Simulation summary

tetragonal Ba2Au3Sn4As (barium gold tin arsenide) [#115], neutral V(Sn) center (site 2 of 3), supercell size: 30 atoms by HSE06 -> density of states within about 0.4 eV of the Fermi energy 0.354 states/eV per atom
Ba4Au2O [I4/mmm] by PBEsol -> density of states within about 0.4 eV of the Fermi energy 0.801 states/eV per atom
ScAgGa [P-6m2], neutral Ag-on-Ga antisite, 36-atom cell by r2SCAN-L -> density of states within about 0.4 eV of the Fermi energy 0.625 states/eV per atom
tetragonal Y2NbFeSi2 (yttrium niobium iron silicide) [#115] by r2SCAN (remark: doubtful) -> density of states within about 0.4 eV of the Fermi energy 0.637 states/eV per atom
orthorhombic Sc3TiN4 (scandium titanium nitride) [#65], O(N) center (next to 5 Sc and 1 Ti), 1 in every 16 substituted by AM05 -> density of states within about 0.4 eV of the Fermi energy 0.215 states/eV per atom
hexagonal VPdS2 (vanadium palladium sulfide) [#187], neutral v(Pd) center, supercell size: 36 atoms by rev-vdW-DF2 -> density of states within about 0.4 eV of the Fermi energy 0.663 states/eV per atom
Sc2InS4 [I41/amd], neutral S vacancy, 28-atom cell by mBEEF -> density of states within about 0.4 eV of the Fermi energy 0.252 states/eV per atom
full-Heusler MnCo2Al, Zn(Co) center, 1 in every 16 substituted by rVV10 -> density of states within about 0.4 eV of the Fermi energy 0.632 states/eV per atom, spin polarization ratio near the Fermi energy 58.67 %, total magnetization of the cell 31.56 μ_B, maximum local spin moment 2.541 μ_B
tetragonal InBi (indium monobismuthide) [#129], Ge(In) center, 1 in every 16 substituted by HISS -> density of states within about 0.4 eV of the Fermi energy 0.274 states/eV per atom
monoclinic In3AsSb2 [#12] by optPBE-vdW -> density of states within about 0.4 eV of the Fermi energy 0.415 states/eV per atom
orthorhombic NiCu11Sn4 intermetallic [#25], neutral Sn(Cu) center (site 1 of 6), supercell size: 32 atoms by AM05 -> density of states within about 0.4 eV of the Fermi energy 0.282 states/eV per atom
Hf2Ti3VN6 [Pm] by PBEsol (remark: doubtful: it relaxed to a cell whose proportions differ from the given one's by over 8%) -> density of states within about 0.4 eV of the Fermi energy 0.476 states/eV per atom, spin polarization ratio near the Fermi energy 12.98 %, maximum local spin moment 0.745 μ_B
ZrTi7C4 [Pm] by HSE06 -> density of states within about 0.4 eV of the Fermi energy 0.477 states/eV per atom
Sc3ZnGa2 [P4/mmm], Hg substituting for Ga, 1 in 8 by r2SCAN -> density of states within about 0.4 eV of the Fermi energy 0.561 states/eV per atom
Y5Ge2O12 [C2/m], Zr substituting for Y (site 2 of 3), 1 in 10 by PBEsol -> density of states within about 0.4 eV of the Fermi energy 0.571 states/eV per atom
tetragonal HfWTi2O8 (hafnium tungsten titanium oxide) [#115] by HSE06 -> density of states within about 0.4 eV of the Fermi energy 0.139 states/eV per atom
tetragonal V5Se4 (vanadium selenide) [#87], Si(V) center (12-fold site), with 10% silicon by r2SCAN+D3(BJ) -> density of states within about 0.4 eV of the Fermi energy 0.576 states/eV per atom
orthorhombic CaMg4Rh intermetallic [#51] by optB86b-vdW -> density of states within about 0.4 eV of the Fermi energy 0.542 states/eV per atom
rock-salt InSe [Fm-3m], V substituting for In, 6.25% V by r2SCAN -> density of states within about 0.4 eV of the Fermi energy 0.382 states/eV per atom, spin polarization ratio near the Fermi energy -0.13 %, total magnetization of the cell 2.937 μ_B, maximum local spin moment 2.563 μ_B
trigonal Ni6AuAg3In2 intermetallic [#156], neutral Au(i) center, supercell size: 36 atoms by r2SCAN+SOC -> density of states within about 0.4 eV of the Fermi energy 0.928 states/eV per atom
Zr7As4 [P-1], neutral Zr vacancy (site 3 of 8), 44-atom cell by LDA -> density of states within about 0.4 eV of the Fermi energy 0.714 states/eV per atom
orthorhombic V2Mo2Ge3Si5 [#38], W(V) center (next to 3 Ge and 7 Si), 1 in every 6 substituted by HSE06 -> density of states within about 0.4 eV of the Fermi energy 0.273 states/eV per atom
tetragonal FeCo2InN (iron cobalt indium nitride) [#123], O(N) center, 1 in every 6 substituted by r2SCAN -> density of states within about 0.4 eV of the Fermi energy 0.487 states/eV per atom, spin polarization ratio near the Fermi energy -52.83 %, total magnetization of the cell 26.12 μ_B, maximum local spin moment 2.296 μ_B
rhombohedral MgLaAu4Zn2 intermetallic [#166], neutral V(La) center, supercell size: 32 atoms by PBEsol -> density of states within about 0.4 eV of the Fermi energy 0.405 states/eV per atom